DFT results

Within HSE06, the vacancy–Ti complex (V_{O}–Ti_{Zr}) in monoclinic zirconium dioxide (P21/c) (charge -1, spin 1/2, on the O site with 3 Zr at a mean 2.09 Å, about C1 symmetry, nucleus: Zr with 6 O at 2.04 to 2.29 Å, 3.36 Å from the atom with the most spin) (remark: not checked against measurements; the sign means little, as η is near 1) is found to have a quadrupole coupling eQVzz/h of ⁹¹Zr of 31.5 MHz and a field-gradient asymmetry η of 0.96.